Simulation summary

1. GaF3(01-12) at its fivefold site, reaction GaH* + F* + SiH4(g) → GaH2* + SiH3F(g) at a top Ga atom (originally bonded to 5 F), 2.01 nm² cell: RPBE//r²SCAN+rVV10 (remark: not checked against measurements; a state may be metastable) energy of reaction for ligand uptake 0.11 eV
2. otherwise H-covered diamond(111), reaction BH2* → BH* + H* (decomposition of an adsorbed fragment; the group's H moves to a surface C atom that is two bonds from its site) at two neighbouring top atoms (C-BH2 and bare C), 0.88 nm² cell: RPBE//r²SCAN+rVV10 (remark: r2SCAN+rVV10 missed its lab check on barriers) activation energy 0.88 eV, reverse barrier 0.70 eV